Calculated properties

r2SCAN+rVV10 and r2SCAN gives monoclinic C₄H₆O₇Sr (space group P2₁, #4) an electron Fröhlich parameter αe of 10.4, a Fröhlich electron-phonon coupling parameter for holes of 8.56 and an effective longitudinal optical phonon frequency of 47 meV.